We ran RPBE//r²SCAN+rVV10 on the ligand transfer Cl* + H(Me2amd) → Me2amd* + HCl (Me2amd = N,N'-dimethylacetamidinate), which hands Me2amd to a top Cu atom (originally bonded to 4 Cl) on CuCl2 (001) (periodic surface cell, 1.67 nm² in area) (remark: r2SCAN+rVV10 missed its lab check on barriers; a higher saddle may lie on the way; a lower magnetic state may exist; a lower path may exist; a surface atom is also pulled from its site; its electronic state is in doubt; the saddle may be that of another motion) and found that its activation energy Ea, referenced to the adsorbed state is 1.44 eV, its TS energy relative to separated reactants is 1.45 eV and its energy barrier of the back reaction from the adsorbed products is 0.08 eV. We ran PBEsol on HSE06 geometries on the O–B complex (O_i–B_Si) in 4H-SiC in No. 186 (4H polytype, charge 0, spin 1/2, on the hexagonal site of Si, about C1 symmetry, nucleus: Si with 4 C at 1.86 to 1.91 Å, 1.86 Å from the atom with the most spin) (remark: the isotropic part lacks core polarization) and found that its ²⁹Si Fermi contact term is 17.4 MHz and its anisotropic part b of the silicon-29 hyperfine interaction (where A∥ = a + 2b) is 0.48 MHz. We ran LC-ωPBE-D3(BJ)/SMD//B3LYP-D4 with no outer waters on the aqueous conversion of [Fe(C2H7NO)(H2O)4]²⁺ (octahedral, quintet, ligand bound by 1 alcohol OH and 1 amine N, protonated at coordinated alcohol O) to [Fe(C2H7NO)(H2O)5]²⁺ (octahedral, quintet, ligand bound by 1 alcohol OH, protonated at coordinated alcohol O) (balanced by liquid water; ligand, in any protonation state: ethanolamine) (remark: not checked against measurements) and found that its change in standard Gibbs free energy at 25 °C is 28.4 kJ mol⁻¹. We ran PBE0-D3(BJ)//ωB97X-D3(BJ) on the reaction TaO(OH)(g) + e⁻ → Ta(OH)⁺(g) + O⁻(g) + e⁻ (remark: not checked against measurements; a ground state's spin is unsure) and found that its thermodynamic threshold energy at 0 K is 13.39 eV. We ran transition-state theory on r²SCAN+rVV10 on the reaction Si-H* + BuSH → Si-SBu* + H2 (BuSH = butanethiol) on Si0.5Ge0.5(100)-(2×1) slab with one H adsorbed on each atom of the surface dimers (surface cell area 1.22 nm², p = 10 Pa) (remark: this method missed its lab check on sticking probabilities; one random arrangement of the alloy) and found that its Arrhenius activation energy Ea with the adsorbed state as initial state, T = 250 °C is 1.46 eV, its log10 of the frequency factor for reaction of the adsorbed molecule in s⁻¹ at 250 °C is 11.9, its log10 of the rate constant from the adsorbed state in s⁻¹ at 250 °C is -2.2, its log kb (base 10, backward reaction, s⁻¹) at 250 °C is -9.0 and its log10 of the reactive uptake coefficient at 250 °C is -16.0. When one Al adatom on free-standing graphene with an alternating N,O rim-substituted divacancy (4 substituted sites) is calculated with RPBE on r²SCAN+rVV10 geometries (remark: the same calculation in r2SCAN+rVV10 missed its lab check), the maximum binding energy over all sites, relative to the free atom (positive = bound) is 2.69 eV and the energy relative to an adatom on the pristine sheet at its deepest site is -2.04 eV. We ran HSE06-D3(BJ)//r²SCAN+rVV10 on the reaction [C4H10N]H* + Hf(NMe2)4 → [C4H10N]Hf(NMe2)3* + HNMe2 (Hf(NMe2)4 = tetrakis(dimethylamido)hafnium) at a full inhibitor layer of butylamine (bound by BuNH2 → C4H11N*; 1.7 per nm²) on amorphous Si3N4 film surface with NH2 and NH site densities of 4.3 and 4.3 nm⁻², respectively (1.16 nm² of surface per supercell) (remark: not checked against measurements; its edge-sharing tetrahedra may be unusually reactive; one patch of a glass that a learned potential made; other bonds change too; the slab has a lower form) and found that its ΔEr for forming the adsorbed products from the non-interacting reactants is -1.39 eV and its reaction energy from the separated reactants to the separated products is -1.07 eV. When Ru on Ge's site in diamond-cubic Ge in Fd-3m is calculated with HSE06 (remark: an unsure finite-size correction; unreliable, as a larger cell changes the relaxation energy greatly; this method missed its lab check on levels), the average phonon energy for hole capture in charge state -1 is 22 meV. We ran RPBE on Heusler InCu2Lu (remark: not checked against measurements) and found that its squared free-carrier (Drude) plasma energy is 27.0 eV². When interstitial F in amorphous In-Ga oxide (In:Ga = 2:1) (at a site where it rests at charge -1 as a fluoride ion, with F bonded to Ga at 2.19 Å, In at 2.25 Å, In at 2.32 Å, Fermi level at the conduction band minimum, against ½F2) is calculated with r²SCAN (remark: a learned potential made the glass; not checked against measurements; one site in one model), the formation energy at charge -1 is -2.81 eV. We ran r²SCAN-D4//PBE0-D3(BJ) on the gas-phase reaction Hf(NHMe)4 → Hf(NHMe)3 + NHMe (remark: not checked against measurements) and found that its BDE at 298 K is 381.4 kJ mol⁻¹. When the reaction OH* → O* + H* (ligand's decomposition on a metal; following H2O → OH* + H) on adsorbate-free Mo(110) (slab model with a 1.12 nm² lateral cell) is calculated with rev-vdW-DF2//r²SCAN+rVV10 (remark: not checked against measurements), the reaction energy, E(products) − E(reactants) is -1.07 eV and the ΔEr to the product at the lowest-energy site found is -1.12 eV. When a polar Pca2_1 Hf0.5Zr0.5O2(001) slab between the O faces of two IrO2(100) electrodes shorted together (8 cation planes thick, ordered alloy, rutile IrO2 strained to fit the film, abrupt single-domain model, polarization counted from cubic fluorite, polarized from bottom to top, with one O vacancy in the outermost layer at the top interface, one per 79 Å², neutral cell) is calculated with RPBE on r²SCAN+rVV10 geometries (remark: not checked against measurements; the film became distorted at an interface), the vacancy formation energy E_f (O2 reference at 0 K, no correction) is 2.44 eV. We ran GGA-PBEsol on Ga/Nb co-substituted Pca2₁ ZrO2 (Ga on 3.12% of cation sites, Nb on 3.12% of cation sites) (zero external stress, one Zr30GaNbO64 SQS supercell, one domain, index 1 for the long axis and 3 for the polar axis, pointing along P relative to fluorite) (remark: not checked against measurements) and found that its elastic constant C44 is 77 GPa, its elastic constant C55 is 79 GPa and its elastic constant C66 is 113 GPa. When an In atom (neighbours O at 2.05, 2.09 and 2.14 Å; nearest metal Zn at 3.14 Å; 1.86 Å from the defect) with the most spin in its sphere at an O vacancy holding one H (charge 0; as H on metal; the missing O was bonded to 1 In and 2 Ga; nearest metals In at 1.9 Å, Zn at 2.0 Å, In at 2.4 Å, In at 2.5 Å and Ga at 3.4 Å) in non-crystalline In–Ga–Zn oxide with [In]:[Ga]:[Zn] = 4:1:1 is calculated with LAK on r²SCAN geometries (remark: not checked against measurements; a learned potential made the glass; the structure isn't a minimum in HSE06; the isotropic part lacks core polarization; this form is never the stable one in HSE06), the isotropic hyperfine interaction with the indium-115 nucleus is 3576 MHz, the principal value of A(¹¹⁵In) with the smallest magnitude is 3473 MHz, the ¹¹⁵In HFCC (intermediate-magnitude principal component) is 3480 MHz and the principal hyperfine parameter Aii of ¹¹⁵In (largest in magnitude) is 3775 MHz. When the reaction O-H* + HfCp(NMe2)3 → O-Hf(C5H5)(NMe2)2* + HNMe2 (HfCp(NMe2)3 = (cyclopentadienyl)tris(dimethylamido)hafnium) at a full inhibitor layer of benzotriazole (bound by benzotriazole + OH* → C6H4N3* + H2O; 2.1 per nm²) on amorphous SiO2 with 4.1 OH per nm² (1.45 nm² cell) is calculated with HSE06-D3(BJ)//r²SCAN+rVV10 (remark: not checked against measurements; from a constrained structure, not a true saddle; one patch of a glass that a learned potential made; the slab has a lower form; the top may be a constrained point on the way into the layer), the TS energy relative to separated reactants is -0.65 eV and the ΔETS = ETS(with inhibitor) − ETS(without inhibitor), best site on each surface is 1.01 eV.